Computed values

| Formula | Space group | Functional | Remark | Lowest optical phonon at the zone centre (negative if imaginary) [cm⁻¹] |
|---|---|---|---|---|
| LiAuMoO₄ | I4̄ | LDA | doubtful: it relaxed to a cell whose proportions differ from the given one's by over 8% | -43.94 |